compound; system; theory; remark; wavenumber of the stiffest harmonic H mode [1/cm]; Bader net charge on hydrogen [e]
interstitial H in amorphous In-Ga-Zn oxide (In:Ga:Zn = 5:1:6); charge -1, with H bonded to In at 2.13 Å, In at 2.17 Å, In at 2.17 Å, and 2.55 Å from the nearest O; r2SCAN meta-GGA; "a learned potential made the glass; this method's wavenumbers just missed their lab check"; 1006; -0.52
an O vacancy holding one H in amorphous In-Ga-Zn oxide (In:Ga:Zn = 1:3:6); charge -1, with H bonded to Ga at 1.56 Å, Zn at 2.20 Å, and 2.50 Å from the nearest O; r2SCAN meta-GGA; "a learned potential made the glass; this method's wavenumbers just missed their lab check"; 1906; -0.43
single H trapped at an O vacancy in amorphous Ga–Zn–O with an Ga:Zn cation ratio of 1:2; charge: +1, H–Zn bonds: 1.71 Å and 1.75 Å, nearest O to H: 2.94 Å; r2SCAN meta-GGA; "a learned potential made the glass; this method's wavenumbers just missed their lab check"; 1383; -0.45
single hydrogen atom at an oxygen vacancy site in a-Ga₂O₃; charge state +1, H bonded to Ga (1.51 Å), closest O 2.29 Å away from H; r2SCAN meta-GGA; "a learned potential made the glass; this method's wavenumbers just missed their lab check"; 2177; -0.29
H_i defect in amorphous In-Ga-Zn oxide, cation ratio In:Ga:Zn = 3:1:1; defect charge state -1, H forming bonds of 1.92 Å with Zn and of 1.95 and 2.11 Å with In, minimum H–O separation 2.39 Å; r2SCAN meta-GGA; "a learned potential made the glass; this method's wavenumbers just missed their lab check"; 1172; -0.47
an O vacancy holding one H in amorphous InGaZnO4 (cooled at 270 K/ps); charge -1, with H bonded to Ga at 1.59 Å, Zn at 2.13 Å, In at 2.21 Å, and 2.62 Å from the nearest O; r2SCAN meta-GGA; "a learned potential made the glass; this method's wavenumbers just missed their lab check"; 1738; -0.45
interstitial H in non-crystalline In-Ga oxide of metal ratio In:Ga = 1:1; charge: -1, H–In bonds: 1.71 Å and 1.98 Å, nearest O to H: 2.24 Å; r2SCAN meta-GGA; "a learned potential made the glass; this method's wavenumbers just missed their lab check"; 1898; -0.36
substitutional hydrogen on an oxygen site, H_O, in amorphous indium gallium zinc oxide (In:Ga:Zn = 5:1:3); charge state +1, H–In bond lengths 1.89, 1.93 and 2.31 Å, nearest H–O distance 2.53 Å; r2SCAN meta-GGA; "a learned potential made the glass; this method's wavenumbers just missed their lab check"; 1384; -0.45
single H trapped at an O vacancy in amorphous In–Zn–O with an In:Zn cation ratio of 2:1; Zn–H–In bridge in charge state -1, Zn–H 1.74 Å, H–In 1.95 Å, min. H···O separation 2.47 Å; r2SCAN meta-GGA; "a learned potential made the glass; this method's wavenumbers just missed their lab check"; 1298; -0.47
an O vacancy holding one H in amorphous In-Ga-Zn oxide (In:Ga:Zn = 2:1:1); charge +1, with H bonded to Zn at 1.70 Å, In at 2.08 Å, In at 2.17 Å, and 2.59 Å from the nearest O; r2SCAN meta-GGA; "a learned potential made the glass; this method's wavenumbers just missed their lab check"; 1425; -0.51
H_i defect in amorphous In-Ga-Zn oxide, cation ratio In:Ga:Zn = 1:1:4; charge: -1, H–Zn bonds: 1.64 Å and 1.78 Å, nearest O to H: 2.49 Å; r2SCAN meta-GGA; "a learned potential made the glass; this method's wavenumbers just missed their lab check"; 1508; -0.43
interstitial H in non-crystalline In-Zn oxide of metal ratio In:Zn = 1:1; charge: -1, H–In bonds: 1.75 Å and 1.90 Å, nearest O to H: 2.31 Å; r2SCAN meta-GGA; "a learned potential made the glass; this method's wavenumbers just missed their lab check"; 1843; -0.43
interstitial H in amorphous Ga-Zn oxide (Ga:Zn = 5:1); charge -1, with H bonded to Ga at 1.68 Å, Ga at 1.97 Å, and 2.40 Å from the nearest O; r2SCAN meta-GGA; "a learned potential made the glass; this method's wavenumbers just missed their lab check"; 1557; -0.49
H_i defect in amorphous In-Ga-Zn oxide, cation ratio In:Ga:Zn = 2:3:1; defect charge -1, H lying 2.65 Å from the closest O and bound to Zn at 1.74 and 1.96 Å and to In at 2.44 Å; r2SCAN meta-GGA; "a learned potential made the glass; this method's wavenumbers just missed their lab check"; 1202; -0.50
H_i defect in amorphous In-Ga-Zn oxide, cation ratio In:Ga:Zn = 3:1:2; charge state -1, H bonded to In (1.74 Å), closest O 2.53 Å away from H; r2SCAN meta-GGA; "a learned potential made the glass; this method's wavenumbers just missed their lab check"; 1682; -0.37
interstitial H in non-crystalline Ga-Zn oxide of metal ratio Ga:Zn = 2:1; charge state -1, H bonded to Ga (1.54 Å), closest O 2.80 Å away from H; r2SCAN meta-GGA; "a learned potential made the glass; this method's wavenumbers just missed their lab check"; 1980; -0.36
single H trapped at an O vacancy in amorphous In–Zn–O with an In:Zn cation ratio of 5:1; charge state -1, H bonded to In (1.82 Å), closest O 2.61 Å away from H; r2SCAN meta-GGA; "a learned potential made the glass; this method's wavenumbers just missed their lab check"; 1430; -0.47
interstitial H in amorphous In-Ga-Sn-Zn oxide (In:Ga:Sn:Zn = 2:1:1:2); charge -1, with H bonded to In at 1.88 Å, In at 1.88 Å, and 2.61 Å from the nearest O; r2SCAN meta-GGA; "a learned potential made the glass; this method's wavenumbers just missed their lab check"; 1551; -0.42
H_i defect in amorphous In-Ga-Zn oxide, cation ratio In:Ga:Zn = 1:4:1; charge state -1, H bonded to Ga (1.57 Å), closest O 2.34 Å away from H; r2SCAN meta-GGA; "a learned potential made the glass; this method's wavenumbers just missed their lab check"; 1854; -0.41
an O vacancy holding one H in amorphous Ga-Zn oxide (Ga:Zn = 1:5); charge -1, with H bonded to Zn at 1.65 Å, Zn at 1.70 Å, Zn at 2.09 Å, and 2.63 Å from the nearest O; r2SCAN meta-GGA; "a learned potential made the glass; this method's wavenumbers just missed their lab check"; 1545; -0.45
H_i defect in amorphous In-Ga-Zn oxide, cation ratio In:Ga:Zn = 1:1:2; Ga–H–Zn bridge in charge state -1, Ga–H 1.56 Å, H–Zn 2.06 Å, min. H···O separation 2.29 Å; r2SCAN meta-GGA; "a learned potential made the glass; this method's wavenumbers just missed their lab check"; 1982; -0.42
substitutional hydrogen on an oxygen site, H_O, in amorphous indium gallium zinc oxide (In:Ga:Zn = 4:1:1); charge +1, with H bonded to Ga at 1.79 Å, Zn at 2.21 Å, In at 2.28 Å, and 2.48 Å from the nearest O; r2SCAN meta-GGA; "a learned potential made the glass; this method's wavenumbers just missed their lab check"; 1180; -0.53
interstitial H in non-crystalline In-Zn oxide of metal ratio In:Zn = 1:2; defect charge -1, H lying 2.53 Å from the closest O and bound to Zn at 1.69 and 1.82 Å and to In at 2.13 Å; r2SCAN meta-GGA; "a learned potential made the glass; this method's wavenumbers just missed their lab check"; 1470; -0.45
substitutional hydrogen on an oxygen site, H_O, in amorphous indium gallium zinc oxide (In:Ga:Zn = 1:2:1); Zn–H–In bridge in charge state +1, Zn–H 1.71 Å, H–In 1.97 Å, min. H···O separation 2.79 Å; r2SCAN meta-GGA; "a learned potential made the glass; this method's wavenumbers just missed their lab check"; 1379; -0.49
an O vacancy holding one H in amorphous In2O3; charge +1, with H bonded to In at 1.81 Å, In at 2.21 Å, and 2.53 Å from the nearest O; r2SCAN meta-GGA; "a learned potential made the glass; this method's wavenumbers just missed their lab check"; 1432; -0.43
an O vacancy holding one H in amorphous In-Ga-Zn oxide (In:Ga:Zn = 2:1:3); charge +1, with H bonded to In at 1.97 Å, In at 2.04 Å, and 2.52 Å from the nearest O; r2SCAN meta-GGA; "a learned potential made the glass; this method's wavenumbers just missed their lab check"; 1221; -0.50
an O vacancy holding one H in amorphous In-Ga-Zn oxide (In:Ga:Zn = 4:2:3); charge -1, with H bonded to Zn at 1.57 Å, In at 2.08 Å, and 2.38 Å from the nearest O; r2SCAN meta-GGA; "a learned potential made the glass; this method's wavenumbers just missed their lab check"; 1783; -0.46
single H trapped at an O vacancy in amorphous Ga–Zn–O with an Ga:Zn cation ratio of 1:1; Ga–H–Zn bridge in charge state +1, Ga–H 1.61 Å, H–Zn 1.67 Å, min. H···O separation 2.42 Å; r2SCAN meta-GGA; "a learned potential made the glass; this method's wavenumbers just missed their lab check"; 1881; -0.44
interstitial H in non-crystalline In-Ga oxide of metal ratio In:Ga = 1:2; Ga–H–In bridge in charge state -1, Ga–H 1.62 Å, H–In 2.07 Å, min. H···O separation 2.32 Å; r2SCAN meta-GGA; "a learned potential made the glass; this method's wavenumbers just missed their lab check"; 1739; -0.48
interstitial H in amorphous In-Ga-Zn oxide (In:Ga:Zn = 1:3:2); charge -1, with H bonded to Ga at 1.75 Å, Zn at 1.81 Å, and 2.45 Å from the nearest O; r2SCAN meta-GGA; "a learned potential made the glass; this method's wavenumbers just missed their lab check"; 1292; -0.49
interstitial H in non-crystalline In-Ga oxide of metal ratio In:Ga = 2:1; charge state -1, H–In bond lengths 1.87, 1.99 and 2.43 Å, nearest H–O distance 2.40 Å; r2SCAN meta-GGA; "a learned potential made the glass; this method's wavenumbers just missed their lab check"; 1420; -0.47
an O vacancy holding one H in amorphous In-Ga-Zn oxide (In:Ga:Zn = 3:2:1); charge -1, with H bonded to In at 1.77 Å, and 2.64 Å from the nearest O; r2SCAN meta-GGA; "a learned potential made the glass; this method's wavenumbers just missed their lab check"; 1597; -0.42